W4STe7 (#8), Cl dopant on a Te site (Cl_Te) (site 2 of 7), 1 out of 14; LDA; theoretical largest gap near EF: 0.297 eV; theoretical electronic gap between occupied and empty levels: 0.000 eV
IrPt3Sb8 (#148), neutral vacant Pt site (Va_Pt), 24-site supercell; r²SCAN; mean density of states in a window of roughly ±0.4 eV centred on EF: 0.380 states/eV per atom
Co3Ni2O8 (#12); GGA-PBEsol; mean density of states in a window of roughly ±0.4 eV centred on EF: 0.620 states/eV per atom; spin polarization near the Fermi level: -6.41 %; isotropic shear modulus μ (Hill approximation): 84.09 GPa; Hill-averaged Young's modulus: 216.9 GPa; largest local spin magnetic moment μ_spin: 1.081 μ_B; Poisson's ratio (Voigt–Reuss–Hill average): 0.290
AuIn2 (#225); HSE06 (remark: doubtful); mean density of states in a window of roughly ±0.4 eV centred on EF: 0.270 states/eV per atom
(100)-oriented α-NbPt3 surface, 9.1 Å thick film; LDA; mean density of states in a window of roughly ±0.2 eV centred on EF: 0.647 states/eV per atom
Ca4YSe5 (I4/mmm), (110) surface, 11.6 Å film; HSE06 (remark: doubtful: it includes the strain energy of another functional's geometry); surface energy γ: 0.42 J/m2
Pd20Te7 (R-3), Bi substituting for Pd (site 3 of 4), 1 in 20; r²SCAN; a-axis lattice constant: 12.06 Å; lattice parameter c: 11.11 Å; average distance from the impurity site to the 10 nearest atoms: 3.052 Å; atomic volume change ΔΩ/Ω0: 3.806 %
Mg6Ir2Rh, (0001) surface slab, roughly 8 angstroms thick, using the ordered phase's crystallographic axes, outermost magnesium atoms replaced by mercury; PBEsol+DMFT; max. long-lived d moment (PM state): 0.060 μ_B; instantaneous d-shell moment (maximum over sites): 0.934 μ_B; mass enhancement factor: 1.026
(001)-oriented VMo4 surface (#12), 5.3 Å thick film; rMGGAC; work function φ: 3.71 eV
Hg3SSe2 (#8); r²SCAN; theoretical electronic gap between occupied and empty levels: 0.000 eV
Ti3Nb2Al2C3 (#166); r2SCAN+D3(BJ); mean density of states in a window of roughly ±0.4 eV centred on EF: 0.331 states/eV per atom
Ta3Al2C (#213); HSE06; E_form: -0.58 eV per atom